Calculated properties

Formula & Space group & Functional & Real part of the refractive index & Birefringence & lab value \\
\hline
CaZn(SeCN)$_{4}$ & #1 & r²SCAN, of the electrons alone, at long wavelengths & 1.741 & 0.296 & - \\
Ca$_{3}$In$_{2}$Si$_{3}$O$_{12}$ & #230 & r²SCAN, of the electrons alone, at long wavelengths & 1.797 & 0.000 & refractive index 1.775 (at 589 nm) \\
hexagonal HoGaO$_{3}$ & #185 & r²SCAN, of the electrons alone, at long wavelengths & 1.978 & 0.005 & - \\
RbLi₂Re₃O₁₂ & R3̄, rhombohedral & r²SCAN, of the electrons alone, at long wavelengths & 1.589 & 0.025 & - \\
SrCa2(O2)3 & C2 & r²SCAN, of the electrons alone, at long wavelengths & 1.762 & 0.100 & - \\
Na$_{3}$Ti$_{2}$Si$_{2}$O$_{8}$(PO$_{4}$) & #9 & r²SCAN, of the electrons alone, at long wavelengths & 1.823 & 0.031 & - \\
BaThO3 & Imma & r²SCAN, of the electrons alone, at long wavelengths & 2.000 & 0.027 & - \\
LiB$_{6}$C & #38 & r²SCAN, of the electrons alone, at long wavelengths & 2.687 & 0.428 & - \\
Rb$_{2}$CaSnF$_{6}$ & #148 & r²SCAN, of the electrons alone, at long wavelengths & 1.561 & 0.006 & - \\
Cs3BaF5 & P-6m2 & r²SCAN, of the electrons alone, at long wavelengths & 1.528 & 0.021 & - \\
KC$_{4}$N$_{3}$ & #167 & r²SCAN, of the electrons alone, at long wavelengths & 1.580 & 0.262 & - \\
Sr$_{5}$Ca$_{4}$C$_{9}$S$_{3}$ & #4 & r²SCAN, of the electrons alone, at long wavelengths & 2.365 & 0.346 & - \\